At the transition-state theory on rev-vdW-DF2//r²SCAN+rVV10 level, the reaction [C8H20NSi]* + HfCl4 → Cl* + [C8H20NSi]HfCl3* at a full inhibitor layer of butyl(dimethylamino)dimethylsilane (bound by SiMe2(nBu)(NMe2) → SiC8H20N* + ½ H2; 1.3 per nm²) on bare Cu(111) (1.48 nm² cell, gas at 10 Pa) (remark: not checked against measurements; with estimated vibrations) shows a log10(k/s⁻¹) from the adsorbed state at 250 °C of 2.3.
According to transition-state theory on rev-vdW-DF2//r²SCAN+rVV10, the reaction [C2H3O2]* + Ru(C6H6)(chd) → [C2H3O2]Ru(C6H6)* + chd (Ru(C6H6)(chd) = (benzene)(1,3-cyclohexadiene)ruthenium) at a full inhibitor layer of acetic acid (bound by AcOH + OH* → C2H3O2* + H2O; 0.7 per nm²) on methylated amorphous SiO$_2$ with 2.8 × 10¹⁴ Si-CH$_3$/cm² and 1.4 × 10¹⁴ OH/cm² (SiOCH model) (1.45 nm² cell, gas at 10 Pa) (remark: not checked against measurements; from a constrained structure, not a true saddle; one patch of a glass that a learned potential made; the products lie above the transition state; the slab may have a lower form; with estimated vibrations) has a log10(k/s⁻¹) from the adsorbed state at 250 °C of -17.8.
According to transition-state theory on rev-vdW-DF2//r²SCAN+rVV10, the reaction Ru(EtCp)(NC4H4) → Ru(EtCp)* + NC4H4* (Ru(EtCp)(NC4H4) = (ethylcyclopentadienyl)(pyrrolyl)ruthenium) at a full inhibitor layer of (dimethylamino)trimethylsilane (bound by SiMe3(NMe2) → SiC5H14N* + ½ H2; 1.9 per nm²) on clean (0001) facet of Ru (1.57 nm² cell, gas at 10 Pa) (remark: not checked against measurements; from a constrained structure, not a true saddle; the inhibitors move aside, over an unknown barrier; the top may be a constrained point on the way into the layer; with estimated vibrations) has a log10(k/s⁻¹) from the adsorbed state at 250 °C of 8.2.
At the transition-state theory on optB88-vdW//r²SCAN+rVV10 level, the reaction O-H* + butanal → O-(butanal·H)* on OH-terminated amorphous HfO$_2$ (6.7 OH nm⁻²) (1.19 nm² cell, gas at 10 Pa) (remark: r2SCAN+rVV10 missed its lab check on sticking probabilities; one patch of a glass that a learned potential made; other bonds change too; with estimated vibrations) shows a log10(k/s⁻¹) from the adsorbed state at 250 °C of 3.8.
According to transition-state theory on ωB97M-V//r²SCAN+rVV10, the reaction SiMe3(NMe2) → SiMe3* + NMe2* (SiMe3(NMe2) = (dimethylamino)trimethylsilane) on amorphous Al2O3 with 7.2 F per nm² (1.11 nm² cell, gas at 10 Pa) (remark: r2SCAN+rVV10 missed its lab check on sticking probabilities; one patch of a glass that a learned potential made; the slab has a lower form; with estimated vibrations) has a log10(k/s⁻¹) from the adsorbed state at 250 °C of -7.0.
At the transition-state theory on rev-vdW-DF2//r²SCAN+rVV10 level, the reaction Si-H* + Hf(NMe2)4 → Si-NMe2* + HfH(NMe2)3 (Hf(NMe2)4 = tetrakis(dimethylamido)hafnium) at a full inhibitor layer of butylphosphonic acid (bound by BuPO3H2 + H* → PC4H10O3* + H2; 5.1 per nm²) on H-capped silicon (100)-(2×1) surface, one H on each atom of the dimers (1.18 nm² cell, gas at 10 Pa) (remark: not checked against measurements; a surface atom is drawn up, over an unknown barrier; from a constrained structure, not a true saddle; other bonds change too; with estimated vibrations) shows a log10(k/s⁻¹) from the adsorbed state at 250 °C of -45.1.
At the transition-state theory on rev-vdW-DF2//r²SCAN+rVV10 level, the reaction [C3H9O3Si]* + HfCl4 → Cl* + [C3H9O3Si]HfCl3* at a full inhibitor layer of trimethoxy(phenyl)silane (bound by SiPh(OMe)3 → SiC9H13O3* + ½ H2; 1.3 per nm²) on clean (110) facet of W (1.48 nm² cell, gas at 10 Pa) (remark: not checked against measurements; a lower path may exist; from a constrained structure, not a true saddle; the top may be a constrained point on the way into the layer; with estimated vibrations) shows a log10(k/s⁻¹) from the adsorbed state at 250 °C of 7.4.
According to transition-state theory on HSE06-D3(BJ)//r²SCAN+rVV10, the reaction Ru(chd)(CO)3 → RuC9H8O3(NH2)* (in which the surface's Si-N bond parts, with what it took from the surface in brackets; Ru(chd)(CO)3 = tricarbonyl(1,3-cyclohexadiene)ruthenium) at a full inhibitor layer of acetylacetone (enol) (bound by Hacac + NH2* → C5H7O2* + NH3; 3.4 per nm²) on amorphous Si3N4 with 4.3 NH2 and 4.3 NH per nm² (1.16 nm² cell, gas at 10 Pa) (remark: not checked against measurements; from a constrained structure, not a true saddle; its edge-sharing tetrahedra may be unusually reactive; one patch of a glass that a learned potential made; the slab has a lower form; with estimated vibrations) has a log10(k/s⁻¹) from the adsorbed state at 250 °C of -33.6.
According to transition-state theory on rev-vdW-DF2//r²SCAN+rVV10, the reaction O-H* + HfCl4 → O-HfCl3* + HCl at a full inhibitor layer of butylphosphonic acid (bound by BuPO3H2 + OH* → PC4H10O3* + H2O; 3.4 per nm²) on OH-terminated amorphous TiO$_2$ (4.1 OH nm⁻²) (1.46 nm² cell, gas at 10 Pa) (remark: not checked against measurements; a surface atom is drawn up, over an unknown barrier; from a constrained structure, not a true saddle; one patch of a glass that a learned potential made; with estimated vibrations) has a log10(k/s⁻¹) from the adsorbed state at 250 °C of -17.0.
According to transition-state theory on rev-vdW-DF2//r²SCAN+rVV10, the reaction O-H* + HfCl4 → O-HfCl3* + HCl at a full inhibitor layer of (dimethylamino)trimethylsilane (bound by SiMe3(NMe2) + H* → SiC3H9* + C2H7N; 2.5 per nm²) on amorphous Si2N2O with 1.7 NH2, 3.4 OH and 3.4 NH per nm² (1.18 nm² cell, gas at 10 Pa) (remark: not checked against measurements; from a constrained structure, not a true saddle; its edge-sharing tetrahedra may be unusually reactive; one patch of a glass that a learned potential made; the slab has a lower form; with estimated vibrations) has a log10(k/s⁻¹) from the adsorbed state at 250 °C of -8.0.
At the transition-state theory on rev-vdW-DF2//r²SCAN+rVV10 level, the reaction Ru(EtCp)(dmpd) → Ru(EtCp)* + dmpd* (Ru(EtCp)(dmpd) = (2,4-dimethylpentadienyl)(ethylcyclopentadienyl)ruthenium) at a full inhibitor layer of aniline (bound by aniline → C6H6N* + ½ H2; 4.5 per nm²) on pristine (100) surface of TiN (1.78 nm² cell, gas at 10 Pa) (remark: not checked against measurements; a surface atom is drawn up, over an unknown barrier; from a constrained structure, not a true saddle; its electronic state is in doubt; with estimated vibrations) shows a log10(k/s⁻¹) from the adsorbed state at 250 °C of -49.9.
According to transition-state theory on ωB97M-V//r²SCAN+rVV10, the reaction Si-H* + Ge2H6 → Si-GeH2(GeH3)* + H2 on (2×1)-reconstructed Si$_{0.5}$Ge$_{0.5}$(100) with each dimer atom capped by one H (1.22 nm² cell, gas at 10 Pa) (remark: r2SCAN+rVV10 missed its lab check on sticking probabilities; one random arrangement of the alloy; with estimated vibrations) has a log10(k/s⁻¹) from the adsorbed state at 250 °C of -11.8.
At the transition-state theory on HSE06-D3(BJ)//r²SCAN+rVV10 level, the reaction Ru(CO)3(dmbd·H)* + H2 → RuH(CO)3(dmbd·H)* + H* (with that H on an atom that held the fragment) on amorphous Ta2O5 with 4.7 OH per nm², carrying the product of O-H* + Ru(dmbd)(CO)3 → O-Ru(CO)3(dmbd·H)* (1.27 nm² cell, gas at 10 Pa) (remark: not checked against measurements; one patch of a glass that a learned potential made; the precursor's own reaction is doubtful; the saddle may be that of another motion; the slab has a lower form; with estimated vibrations) shows a log10(k/s⁻¹) from the adsorbed state at 250 °C of 1.2.
At the transition-state theory on optB88-vdW//r²SCAN+rVV10 level, the reaction [C6H5N]H* + HfCl4 → [C6H5N]HfCl3* + HCl at a full inhibitor layer of aniline (bound by aniline + OH* → C6H6N* + H2O; 2.3 per nm²), less one molecule per cell, on hydroxylated monoclinic ZrO$_2$(-111) with 4.5 bridging OH nm⁻² (1.33 nm² cell, gas at 10 Pa) (remark: not checked against measurements; a higher saddle may lie on the way; from a constrained structure, not a true saddle; with estimated vibrations) shows a log10(k/s⁻¹) from the adsorbed state at 250 °C of -1.5.
At the transition-state theory on rev-vdW-DF2//r²SCAN+rVV10 level, the reaction TaCl5 → TaCl4* + Cl* at a full inhibitor layer of aniline (bound by aniline → C6H6N* + ½ H2; 2.6 per nm²), less one molecule per cell, on clean (110) facet of Mo (1.54 nm² cell, gas at 10 Pa) (remark: not checked against measurements; with estimated vibrations) shows a log10(k/s⁻¹) from the adsorbed state at 400 °C of 7.3.